Computed values

EuPtGe₃ [I4mm] / r2SCAN / interband ε2 (0.5 eV): 92 / interband ε2 (0.75 eV): 42 / interband ε2 (1 eV): 27 / interband ε2 (1.25 eV): 21 / interband ε2 (1.5 eV): 25 / interband ε2 (2 eV): 18
C11H11N3O2S [P-1] / r2SCAN+rVV10 / elastic constant (C44): 3.5 GPa / elastic constant (C55): 7.5 GPa / elastic constant (C66): 6.9 GPa / elastic constant (C14): 1.5 GPa / elastic constant (C15): -3.0 GPa / elastic constant (C16): -4.1 GPa